Calculated properties

Compound	Space group	Case	Theory	Remark	Result
Zr8Al4CN3	P-3m1	Pb substituting for Al (site 2 of 2), 1 in 12	r2SCAN+SOC	-	D(E) averaged from about 0.4 eV below to about 0.4 eV above EF 0.365 states/eV per atom
Al8Ir5Pt2Rh	Fmmm, no. 69	-	LDA	-	D(E) averaged from about 0.4 eV below to about 0.4 eV above EF 0.260 states/eV per atom
D019 Ir3W	-	iron on the tungsten site, 1 out of 6	LDA	-	D(E) averaged from about 0.4 eV below to about 0.4 eV above EF 0.579 states/eV per atom; spin polarization around the Fermi energy 2.66 %; net spin magnetic moment per cell 4.179 μB; maximum atom-resolved spin moment 3.018 μB
Mo3Ta3W2	R-3m, no. 166	neutral tungsten-on-molybdenum antisite defect, 32-atom host supercell	PBEsol	-	D(E) averaged from about 0.4 eV below to about 0.4 eV above EF 0.540 states/eV per atom
Hf3Pd5	P4/mmm	Ni substituting for Pd (site 2 of 3), 1 in 20	r2SCAN+rVV10	-	D(E) averaged from about 0.4 eV below to about 0.4 eV above EF 0.495 states/eV per atom
AgSbSe3	C2/m, no. 12	neutral antimony monovacancy, 30-atom host supercell	vdW-DF2	-	D(E) averaged from about 0.4 eV below to about 0.4 eV above EF 0.497 states/eV per atom
Ca2In3Rh	R-3m, no. 166	zirconium on the calcium site, 1 out of 8	PBEsol	-	D(E) averaged from about 0.4 eV below to about 0.4 eV above EF 0.575 states/eV per atom
MgTi2Zr3	P4/mmm, no. 123	-	MS-B86bl	-	D(E) averaged from about 0.4 eV below to about 0.4 eV above EF 1.090 states/eV per atom
Y2Ir3Ga	R-3m	neutral Ga-on-Ir antisite, 24-atom cell	HSE06	doubtful: the average over energy may be far from the value at the Fermi level itself, and can even change the other way	D(E) averaged from about 0.4 eV below to about 0.4 eV above EF 0.422 states/eV per atom
AgS6Ti3	P-31c, no. 163	neutral native titanium interstitial, 40-atom host supercell	HISS	-	D(E) averaged from about 0.4 eV below to about 0.4 eV above EF 0.386 states/eV per atom
1T-titanium ditelluride	-	gold on the titanium site, 1 out of 9	r2SCAN+rVV10	-	D(E) averaged from about 0.4 eV below to about 0.4 eV above EF 0.482 states/eV per atom
Ba2PtSi	R3m, no. 160	-	HSE06	-	D(E) averaged from about 0.4 eV below to about 0.4 eV above EF 0.603 states/eV per atom
Ag8MgSn2	P-1, no. 2	-	LDA	-	D(E) averaged from about 0.4 eV below to about 0.4 eV above EF 0.287 states/eV per atom
GeNbPt	Pnma, no. 62	-	optB88-vdW	-	D(E) averaged from about 0.4 eV below to about 0.4 eV above EF 0.613 states/eV per atom
Cu7Ge	Fm-3m, no. 225	neutral germanium-on-copper antisite defect (next to 12 Cu), 32-atom host supercell	PBEsol	-	D(E) averaged from about 0.4 eV below to about 0.4 eV above EF 0.312 states/eV per atom
Hf7C3	R-3m	neutral Hf vacancy (site 2 of 4), 30-atom cell	r2SCAN+SOC	-	D(E) averaged from about 0.4 eV below to about 0.4 eV above EF 0.620 states/eV per atom
NbO8TiV2	Cmm2, no. 35	rhenium on the niobium site, 1 out of 4	r2SCAN	-	D(E) averaged from about 0.4 eV below to about 0.4 eV above EF 0.266 states/eV per atom; spin polarization around the Fermi energy 93.83 %; net spin magnetic moment per cell 12 μB; maximum atom-resolved spin moment 1.335 μB
O2ScSn	R-3m, no. 166	neutral scandium monovacancy, 28-atom host supercell	r2SCAN+SOC	-	D(E) averaged from about 0.4 eV below to about 0.4 eV above EF 0.154 states/eV per atom
AsPt5Zr	P4/mmm, no. 123	neutral native platinum interstitial, 28-atom host supercell	PBEsol	-	D(E) averaged from about 0.4 eV below to about 0.4 eV above EF 0.410 states/eV per atom
SrRh6GeAs3	P-6m2	neutral As-on-Rh antisite (12-fold site), 33-atom cell	r2SCAN	-	D(E) averaged from about 0.4 eV below to about 0.4 eV above EF 0.452 states/eV per atom
Ca3Ni7Si2	R-3m, no. 166	-	r2SCAN	-	D(E) averaged from about 0.4 eV below to about 0.4 eV above EF 0.529 states/eV per atom; Hill shear modulus 51.26 GPa; Young's modulus E in the Hill approximation 132.9 GPa; second-order elastic constant C11 166.5 GPa; second-order elastic constant C12 66.81 GPa; second-order elastic constant C13 77.15 GPa
Ba6GaSb2	P31m	-	AM05	-	D(E) averaged from about 0.4 eV below to about 0.4 eV above EF 1.032 states/eV per atom
AlAsGa3N3	Cm, no. 8	-	HSE06	-	D(E) averaged from about 0.4 eV below to about 0.4 eV above EF 0.038 states/eV per atom
Co3GeMn2	P-3m1, no. 164	antimony on the germanium site, 1 out of 6	HSE06	-	D(E) averaged from about 0.4 eV below to about 0.4 eV above EF 0.359 states/eV per atom; spin polarization around the Fermi energy -26.14 %; net spin magnetic moment per cell 63.99 μB; maximum atom-resolved spin moment 3.600 μB